Computed values

DFT (PBEsol) gives SiC (P63mc) (wurtzite phase, under uniaxial tensile stress in the [2-1-10] direction) a σ_true (tension, ε = 30%) of 57.8 GPa. RPBE gives MgF2 (P42/mnm) (rutile-type, tension parallel to [001] (other stress components fully relaxed)) a σ_true (tension, ε = 1%) of 1.43 GPa, a σ_true (tension, ε = 2.5%) of 3.44 GPa, a σ_true (tension, ε = 5%) of 6.42 GPa, a σ_true (tension, ε = 7.5%) of 9.01 GPa, a σ_true (tension, ε = 10%) of 11.2 GPa and a σ_true (tension, ε = 12.5%) of 13.0 GPa. RPBE gives an ordered substitutional alloy with O occupying 1/16 of the Ge sites in Ge (Fd-3m) (neutral Imm2 Ge15O cell, uniaxial tension along [111], other stress components relaxed) (remark: the cell distorts with no load, and only one orientation of that was followed) a σ_true (tension, ε = 1%) of 0.86 GPa, a σ_true (tension, ε = 2.5%) of 2.06 GPa, a σ_true (tension, ε = 5%) of 3.96 GPa, a σ_true (tension, ε = 7.5%) of 5.41 GPa, a σ_true (tension, ε = 10%) of 6.55 GPa and a σ_true (tension, ε = 12.5%) of 7.46 GPa. r2SCAN meta-GGA predicts that an ordered alloy with F on 1 of 8 N sites in TiN (Fm-3m) (neutral Ti8N7F cell of symmetry Fm-3m, in tension along [100], other stresses relaxed) has a σ_true (tension, ε = 1%) of 4.43 GPa, a σ_true (tension, ε = 2.5%) of 10.1 GPa, a σ_true (tension, ε = 5%) of 17.4 GPa, a σ_true (tension, ε = 7.5%) of 22.6 GPa, a σ_true (tension, ε = 10%) of 25.6 GPa and a σ_true (tension, ε = 12.5%) of 26.3 GPa.